Simulation summary

With r²SCAN, we obtain for CoNi5Si3 (space group I-4m2, #119) (constrained to the CoPt5Si3 lattice) a c33 of 108.9 GPa, a c44 of 42.78 GPa, a Voigt-Reuss-Hill Poisson ratio ν_VRH of 0.250, a polycrystalline P-wave velocity of 4.559 km/s, a polycrystalline transverse sound velocity of 2.633 km/s and an elastic-constant Debye temperature TD of 354.7 K.
Calculations on Ga4AlInN6 (space group R3, #146) with HSE yield a computed VBM–CBM gap of 2.98 eV.
With HSE, we obtain for Ca2YS3 (space group P-3m1) a c33 of 124.2 GPa, a c44 of 59.64 GPa, a Voigt-Reuss-Hill Poisson ratio ν_VRH of 0.222, a polycrystalline P-wave velocity of 6.437 km/s, a polycrystalline transverse sound velocity of 3.847 km/s and an elastic-constant Debye temperature TD of 451.5 K.
With vdW-DF-cx, we obtain for TiIr (space group P4/mmm, #123) (-2.4% strain applied along the [001] axis) (remark: doubtful) an energy difference ΔE with respect to the unstrained lattice of 6.180 meV per atom.
Calculations on Li3NbS2Se2 (space group Cmm2, #35) ((100)-plane biaxial strain: +1.6%) with GGA-PBEsol yield an average electron effective mass of 1.74 m_0.
Calculations on MnAlSbS (space group R3m, #160) with TASK (remark: not the ground state) yield a total magnetic moment per atom of 1.25 Bohr magnetons per atom.
Calculations on KAg3HfTe4 (space group P-43m, #215) with HSE yield an average electron effective mass of 0.42 m_0.
Calculations on Y2FeO4 (space group I4/mmm, #139) (4 GPa) with MACE-MPA-0 (machine-learned potential) yield a volume of 12.4 Å³/atom.
Calculations on Ba2MnSe4 (space group Fmmm, #69) with r²SCAN (remark: not the ground state) yield a volume of 28.5 Å³/atom.
Calculations on Ag5Cu3 (space group I4mm, #107) (-2% strain applied along the [100] axis) with PET-OMAD-S (machine-learned potential) yield a volume of 14.6 Å³/atom.
Calculations on PuCo2Si2 (space group Fmmm, #69) (+2.25% strain applied along the [100] axis) with GGA-PBEsol yield a distance from silicon to the furthest atom in its first coordination sphere of 2.464 Å and an average lateral strain of -0.466 %.
Calculations on V2ReS6 (space group Cm, #8) (+0.75% strain applied along the [010] axis) with HSEsol+SOC yield a computed VBM–CBM gap of 0.00 eV.